Q: What does r²SCAN give for B2 RhYb?
A: The dν/dP of the highest-wavenumber mode is 2.5 cm-1/GPa, the Grüneisen parameter of the highest-frequency mode is 2.00, the minimum mode Grüneisen parameter γ_min (ω ≥ 50 cm-1) is 2.0 and the bulk modulus is 108 GPa.

Task: estimate the r2SCAN+rVV10 result for inverse perovskite Ba₃GeO (space group Pnma, No. 62).
Answer: dν/dP of the highest-wavenumber mode 10.9 cm-1/GPa, Grüneisen parameter of the highest-frequency mode 1.51, minimum mode Grüneisen parameter γ_min (ω ≥ 50 cm-1) -0.2 and bulk modulus 42 GPa

Task: estimate the r²SCAN result for Sc₂CaO₄ (space group Cmcm, No. 63).
Answer: dν/dP of the highest-wavenumber mode 5.5 cm-1/GPa, Grüneisen parameter of the highest-frequency mode 1.30, minimum mode Grüneisen parameter γ_min (ω ≥ 50 cm-1) 0.82 and bulk modulus 161 GPa

Task: estimate the r²SCAN result for InS (space group Pnnm, No. 58).
Answer: dν/dP of the highest-wavenumber mode 0.0 cm-1/GPa, Grüneisen parameter of the highest-frequency mode 0.00, minimum mode Grüneisen parameter γ_min (ω ≥ 50 cm-1) -0.8 and bulk modulus 20 GPa

Task: estimate the r2SCAN+U result for MnGeO4 (space group Cmmm).
Answer: dν/dP of the highest-wavenumber mode 5.3 cm-1/GPa, Grüneisen parameter of the highest-frequency mode 1.60, minimum mode Grüneisen parameter γ_min (ω ≥ 50 cm-1) -4.0 and bulk modulus 248 GPa

Q: What does r²SCAN give for Zn₅Sr (space group P6/mmm, No. 191)?
A: The dν/dP of the highest-wavenumber mode is 6.3 cm-1/GPa, the Grüneisen parameter of the highest-frequency mode is 1.90, the minimum mode Grüneisen parameter γ_min (ω ≥ 50 cm-1) is 0.9 and the bulk modulus is 64 GPa.

Q: What does r2SCAN+rVV10 give for CdSb₂ (space group I4₁22, No. 98)?
A: The dν/dP of the highest-wavenumber mode is 2.7 cm-1/GPa, the Grüneisen parameter of the highest-frequency mode is 0.54, the minimum mode Grüneisen parameter γ_min (ω ≥ 50 cm-1) is -0.9 and the bulk modulus is 36 GPa.

Task: estimate the r²SCAN result for SrCu₂B₂O₆ (space group I4̄2m, No. 121).
Answer: dν/dP of the highest-wavenumber mode 5.9 cm-1/GPa, Grüneisen parameter of the highest-frequency mode 0.26, minimum mode Grüneisen parameter γ_min (ω ≥ 50 cm-1) -0.7 and bulk modulus 61 GPa